crystal, symmetry, system, functional, remark, result
LuLiTe₂, "P3̄m1, no. 164", "neutral tellurium vacancy (V_Te), cell size N_atoms = 36", r2SCAN+rVV10, "doubtful: the moment doesn't fit the electron count, so bands are partly filled on this k-mesh", total magnetization of the cell 0.819 μ_B; largest atomic spin magnetic moment 0.062 μ_B
In2PAs, P3m1, "Si substituting for P (site 3 of 4), 1 in 12", r2SCAN meta-GGA, doubtful, total magnetization of the cell 0.211 μ_B; largest atomic spin magnetic moment 0.030 μ_B
AuLaS₂, "Pbcm, no. 57", "neutral interstitial copper atom (Cuᵢ), cell size N_atoms = 32", r2SCAN+D3(BJ)-ATM, doubtful, total magnetization of the cell 0.000 μ_B; largest atomic spin magnetic moment 0.000 μ_B
Ruddlesden–Popper Sr3Ti2O7, I4/mmm, "In substituting for Ti, 1 in 8", r2SCAN meta-GGA, -, total magnetization of the cell 0.993 μ_B; largest atomic spin magnetic moment 0.112 μ_B
CuSrO₂, "Cmcm, no. 63", "substitutional ruthenium impurity at the copper site (Ru_Cu), 1/8 substitution", HSEsol, "doubtful: the run may have ended in a false, metastable or unconverged electronic or spin state", total magnetization of the cell 7 μ_B
ZrMgGe₂O₇, "C2, no. 5", "neutral interstitial oxygen (Oᵢ), cell size N_atoms = 33", r2SCAN meta-GGA, -, total magnetization of the cell 2 μ_B; largest atomic spin magnetic moment 1.316 μ_B
sodium hexafluorozirconate, "P3̄1m, no. 162", "neutral interstitial sodium (Naᵢ), cell size N_atoms = 27", DFT-LDA, -, total magnetization of the cell 0.988 μ_B; largest atomic spin magnetic moment 0.241 μ_B
HfCrCN, "Cm, no. 8", "neutral nitrogen vacancy (V_N), cell size N_atoms = 32", mBEEF, "doubtful: the moment doesn't fit the electron count, so bands are partly filled on this k-mesh", total magnetization of the cell 0.731 μ_B; largest atomic spin magnetic moment 2.777 μ_B
SnGe₆STe₆, "Cm, no. 8", "neutral tellurium vacancy (V_Te) (site 5 of 6), cell size N_atoms = 42", r2SCAN meta-GGA, -, total magnetization of the cell 0.000 μ_B; largest atomic spin magnetic moment 0.000 μ_B
magnesium oxide, -, "substitutional niobium impurity at the magnesium site (Nb_Mg), 6.25% Nb doping", MGGAC, -, total magnetization of the cell 3.001 μ_B; largest atomic spin magnetic moment 2.128 μ_B
ilmenite-type nickel(II) titanate, -, "substitutional iridium impurity at the nickel site (Ir_Ni), 1/8 substitution", BEEF-vdW, -, total magnetization of the cell 13 μ_B; largest atomic spin magnetic moment 1.481 μ_B
MnPbAg₂Cl₆, "R3̄, no. 148", "neutral chlorine vacancy (V_Cl), cell size N_atoms = 30", GAM, -, total magnetization of the cell 16 μ_B; largest atomic spin magnetic moment 4.557 μ_B
Mg2Cd3Zn3S8, Pm, "Cu substituting for Mg (site 2 of 2), 1 in 4", DFT (PBEsol), "doubtful: the moment doesn't fit the electron count, so bands are partly filled on this k-mesh", total magnetization of the cell 0.557 μ_B; largest atomic spin magnetic moment 0.200 μ_B
calcium sulfate, "I4₁/a, no. 88", "neutral calcium vacancy (V_Ca), cell size N_atoms = 24", DFT-LDA, -, total magnetization of the cell 1.997 μ_B; largest atomic spin magnetic moment 0.199 μ_B
Ba4Ta2O9, P63/m, "Zr substituting for Ta, 1 in 4", TASK, -, total magnetization of the cell 1.004 μ_B; largest atomic spin magnetic moment 0.455 μ_B
pyrite-type RuS2, Pa-3, "Cl substituting for S, 1 in 16", HSE06 hybrid DFT, doubtful, total magnetization of the cell 0.998 μ_B
CuFr₂F₆, "Fm3̄m, no. 225", "substitutional silver impurity at the copper site (Ag_Cu), 1/4 substitution", r2SCAN+rVV10, -, total magnetization of the cell 4 μ_B; largest atomic spin magnetic moment 0.666 μ_B
ZrAg₂Rb₂Se₂Te₂, "C2, no. 5", "substitutional barium impurity at the rubidium site (Ba_Rb), 1/8 substitution", r2SCAN+D3(BJ), "doubtful: the moment doesn't fit the electron count, so bands are partly filled on this k-mesh", total magnetization of the cell 0.750 μ_B; largest atomic spin magnetic moment 0.210 μ_B
Pt₃Co, "Pm3̄m, no. 221", "substitutional zirconium impurity at the cobalt site (Zr_Co), 1/8 substitution", r2SCAN meta-GGA, doubtful, total magnetization of the cell 20.61 μ_B
PdMnO₄, -, "substitutional fluorine impurity at the oxygen site (F_O) (next to 2 Mn and 1 Pd) in a sheet, 1/24 substitution", r2SCAN meta-GGA, not the ground state, total magnetization of the cell 17 μ_B; largest atomic spin magnetic moment 2.712 μ_B
LiF₂H, "R3̄m, no. 166", "neutral fluorine vacancy (V_F), cell size N_atoms = 32", r2SCAN meta-GGA, -, total magnetization of the cell 1 μ_B; largest atomic spin magnetic moment 0.322 μ_B
Zn2InAl3O8, R-3m, "neutral Zn-on-Al antisite, 28-atom cell", r2SCAN+D4, -, total magnetization of the cell 1 μ_B; largest atomic spin magnetic moment 0.151 μ_B
ZnRb₂AsH, "P2₁/m, no. 11", "substitutional aluminum impurity at the zinc site (Al_Zn), 1/6 substitution", r2SCAN meta-GGA, -, total magnetization of the cell 1 μ_B; largest atomic spin magnetic moment 0.048 μ_B
Pb₄Mg₃S₃Se₄, "Cm, no. 8", "substitutional antimony impurity at the selenium site (Sb_Se) (site 4 of 4), 1/12 substitution", DFT-LDA, "doubtful: the moment doesn't fit the electron count, so bands are partly filled on this k-mesh", total magnetization of the cell 0.538 μ_B; largest atomic spin magnetic moment 0.197 μ_B